Calculations on the v_Cu^{0} defect in Mg2NiCu3 in R-3m, no. 166 (24-atom simulation cell, with respect to the elemental phases) with r2SCAN meta-GGA yield a formation energy E_f of 1.3 eV.
With rSCAN, we obtain for a neutral Hf interstitial in Hf2Sn2S3Se5 in P3m1 (36-atom cell, from the pure elements) (remark: doubtful: it includes the strain energy of another functional's geometry) a formation energy E_f of -2.0 eV.
With PET-OMat-S (machine-learned potential), we obtain for the B_i^{0} defect in Ti2Ni9Sb in P4/mmm, no. 123 (48-atom simulation cell, with respect to the elemental phases) a formation energy E_f of 0.2 eV.
Calculations on the Sn_i^{0} defect in MgLaSn in P31m, no. 157 (27-atom simulation cell, with respect to the elemental phases) with TM (remark: doubtful: it includes the strain energy of another functional's geometry) yield a formation energy E_f of 0.8 eV.
Calculations on the B_i^{0} defect in Y2NiSi3 in P6/mmm, no. 191 (24-atom simulation cell, with respect to the elemental phases) with PET-OMat-S (machine-learned potential) yield a formation energy E_f of 1.5 eV.
With HSE06 hybrid DFT, we obtain for a neutral Si vacancy in BaAu3Si in R3 (35-atom cell, from the pure elements) (remark: doubtful: it includes the strain energy of another functional's geometry) a formation energy E_f of 1.4 eV.
With r2SCAN meta-GGA, we obtain for a neutral Ir vacancy (13-fold site) in Y5Ir4In in P4/mmm (40-atom cell, from the pure elements) a formation energy E_f of 1.6 eV.
Calculations on a neutral Ni vacancy (site 1 of 4) in Fe4PdNi7 in P-1 (24-atom cell, from the pure elements) with vdW-DF-cx (remark: doubtful: it includes the strain energy of another functional's geometry) yield a formation energy E_f of 1.9 eV.
With HSE06+D3(BJ), we obtain for a neutral O interstitial in SnPt3SSe7 in P3m1 (48-atom cell, from the pure elements) (remark: doubtful: it includes the strain energy of another functional's geometry) a formation energy E_f of -0.4 eV.
Calculations on the v_Se^{0} defect (site 4 of 8) in Cd5Zn3Se8 in P3m1, no. 156 (48-atom simulation cell, with respect to the elemental phases) with r2SCAN meta-GGA yield a formation energy E_f of 2.8 eV.
With SCAN+rVV10, we obtain for the v_Si^{0} defect in PtAl4Si in P4/mmm, no. 123 (24-atom simulation cell, with respect to the elemental phases) (remark: doubtful: it includes the strain energy of another functional's geometry) a formation energy E_f of 1.0 eV.
With GGA-PBEsol, we obtain for the N_i^{0} defect in TbFe2Si2 in I4/mmm, no. 139 (25-atom simulation cell, with respect to the elemental phases) (remark: not the ground state) a formation energy E_f of 0.2 eV.